Computed values

gas-phase ion-pair formation e⁻ + SnH2(NMe2)2 → SnH2(NMe2)⁻ + NMe2⁺ (rearranged) + e⁻
functional: r2SCAN-D4//ωB97X-D3(BJ)
remark: not checked against measurements
0 K thermochemical threshold energy: 6.32 eV

gas-phase ion-pair formation e⁻ + MoCl3(NMe2) → MoCl3⁻ + NMe2⁺ (rearranged) + e⁻
functional: B2GP-PLYP-D3(BJ)//ωB97X-D3(BJ)
remark: not checked against measurements
0 K thermochemical threshold energy: 6.42 eV

gas-phase ion-pair formation e⁻ + Cu(acac)(C2Me2) → Cu(C2Me2)⁺ + acac⁻ + e⁻, C2Me2: 2-butyne, acac: acetylacetonato
functional: PBE0-D3(BJ)//ωB97X-D3(BJ)
remark: not checked against measurements
0 K thermochemical threshold energy: 7.50 eV

gas-phase dissociative ionization e⁻ + Hf(NMe2)3(NSi2H6) → Hf(NMe2)3 + NSi2H6⁺ (rearranged) + 2 e⁻
functional: B2GP-PLYP-D3(BJ)//ωB97X-D3(BJ)
remark: not checked against measurements
0 K thermochemical threshold energy: 11.03 eV

gas-phase dissociative electron attachment e⁻ + SeH(NHtBu) → Se(NHtBu) + H⁻
functional: B2GP-PLYP-D3(BJ)//ωB97X-D3(BJ)
remark: not checked against measurements
0 K thermochemical threshold energy: 2.11 eV

the gas-phase ion-pair formation e⁻ + SiCl2(OSiMe3) → SiCl2⁻ + OSiMe3⁺ (rearranged) + e⁻
functional: CCSD(T)//ωB97X-D3(BJ)
remark: not checked against measurements
0 K thermochemical threshold energy: 8.79 eV

gas-phase ion-pair formation e⁻ + Te(NHMe)(NEtMe) → Te(NEtMe)⁻ + NHMe⁺ (rearranged) + e⁻
functional: r2SCAN-D4//ωB97X-D3(BJ)
remark: not checked against measurements
0 K thermochemical threshold energy: 6.37 eV

gas-phase dissociative ionization e⁻ + SePh2 → SePh⁺ + Ph + 2 e⁻
functional: PBE0-D3(BJ)//ωB97X-D3(BJ)
remark: not checked against measurements
0 K thermochemical threshold energy: 11.15 eV